{"formula": "amorphous indium gallium zinc oxide with an atomic ratio of In:Ga:Zn = 4:1:1", "case": "O atom (bonded to 4 In; 2.34 Å from the defect) at an O vacancy (charge +2; the missing O was bonded to 3 In and 1 Ga; nearest metals Ga at 1.6 Å, In at 2.1 Å, In at 2.5 Å, In at 2.8 Å and In at 3.3 Å)", "xc": "LAK on r2SCAN geometries", "remark": "such values missed their lab check; a learned potential made the glass", "¹⁷O quadrupolar coupling constant C_Q [MHz]": 2.09}
{"formula": "amorphous indium gallium zinc oxide with an atomic ratio of In:Ga:Zn = 3:1:2", "case": "O atom (bonded to 1 Ga and 2 Zn at 1.84 to 2.00 Å), defect-free, quenched sample 7", "xc": "r2SCAN with semicore states", "remark": "such values missed their lab check; a learned potential made the glass", "¹⁷O quadrupolar coupling constant C_Q [MHz]": 4.04}